DFT results

3R-copper(I) gallium oxide by strained cells' stresses (r²SCAN) -> longitudinal modulus, as AMSET was given it 263 GPa
CuMg2AlTe4 [I-42m] by HSE06 with spin-orbit coupling -> theoretical band gap 2.31 eV
Rh5La7 [C2/m, monoclinic] by linear response in r²SCAN -> electron-phonon coupling λ in r2SCAN, with any correction for spin-orbit coupling 0.57
Ca2Na5 [I4/mmm, tetragonal], (001) surface plane by r²SCAN -> surface energy 0.21 J/m²
Al2SiTe [Pna21, orthorhombic] by r²SCAN+rVV10 -> volume 26.2 Å³ per atom
WLuO4 [P-1, triclinic] by r²SCAN+U -> static permittivity 23.0
Hf3SnO8 [P-1], temperature: 300 by Boltzmann equation in r²SCAN -> mean lattice thermal conductivity in r2SCAN at 300 K 6.52 W/(m K), lattice thermal conductivity in its worst direction at 300 K by the Boltzmann equation in r2SCAN 5.59 W/(m K), ratio of the best direction's lattice thermal conductivity to the worst's at 300 K by the Boltzmann equation in r2SCAN 1.26, mean width of the phonons, as a share of their frequency, at 300 K by the Boltzmann equation in r2SCAN 1.80 %, share of the lattice thermal conductivity that is tunnelling between modes at 300 K by the Boltzmann equation in r2SCAN 8.00 %
CrZnF6 [R-3, rhombohedral] by r²SCAN+U -> volume 11.9 Å³ per atom